First-principles data

Compound, Symmetry, System, Functional, Remark, Result
Na4RuPtSb4, C2/m, "+2.25% uniaxial strain along [010], other dimensions held", DFT-r2SCAN, -, average nearest-neighbor distance 2.843 angstrom; d_min(Ru–first shell) 2.646 angstrom
Sc2InN3, P-3m1, "+2% biaxial strain in the (10-10) plane, other dimensions held", DFT-r2SCAN, -, average nearest-neighbor distance 2.279 angstrom; d_min(N–first shell) 2.261 angstrom; maximum first-shell bond length around nitrogen 2.355 angstrom
Sn6SSe3Te2, Pm, on the lattice of Pb6SSe3Te2, DFT-PBEsol, -, average nearest-neighbor distance 2.896 angstrom; average nearest-neighbor distance at the 6-coordinate Sn site 3.098 angstrom
ScAlO3, I4/mcm, on the lattice of YAlO3, DFT-PBE, -, average nearest-neighbor distance 1.975 angstrom; average nearest-neighbor distance at the 8-coordinate Sc site 2.441 angstrom
TaNbMo3, Cm, "+2% uniaxial strain along [010], other dimensions held", DFT-PBEsol, -, average nearest-neighbor distance 2.752 angstrom; d_min(Ta–first shell) 2.769 angstrom; maximum first-shell bond length around tantalum 3.240 angstrom
ordered In0.125Ga0.625Al0.25S, P3m1, on the lattice of InGa5Al2Se8, PBE+D3(BJ), -, average nearest-neighbor distance 2.417 angstrom; average nearest-neighbor distance at the 3-coordinate S site 2.417 angstrom
Ag3TaSb2O9, P-3m1, on the lattice of Na3TaSb2O9, DFT (LDA), -, average nearest-neighbor distance 2.104 angstrom; average nearest-neighbor distance at the 12-coordinate Ag site 2.749 angstrom
Cs2InBiCl6, P4/mmm, +4.5% shear strain between [110] and [001], DFT-PBEsol, -, average nearest-neighbor distance 2.927 angstrom; d_min(Cl–first shell) 2.708 angstrom; maximum first-shell bond length around chlorine 2.823 angstrom
LaScO3, P3m1, on the lattice of LaLuO3, DFT-PBEsol, doubtful, average nearest-neighbor distance 2.190 angstrom
Mn2Fe4CdPb, R-3m, on the lattice of Mn2Fe4CdGe, DFT-PBE, -, average nearest-neighbor distance 2.523 angstrom; average nearest-neighbor distance at the 8-coordinate Pb site 2.567 angstrom
Mn2NiGaN, P4/mmm, +5.4% shear strain between [001] and [100], DFT-PBEsol, -, average nearest-neighbor distance 2.016 angstrom; d_min(N–first shell) 1.857 angstrom; maximum first-shell bond length around nitrogen 1.914 angstrom
ordered Al0.75In0.25N, I4/mmm, "+2.4% uniaxial strain along [001], other dimensions held", DFT-PBEsol, -, average nearest-neighbor distance 2.082 angstrom; d_min(In–first shell) 2.132 angstrom; maximum first-shell bond length around indium 2.297 angstrom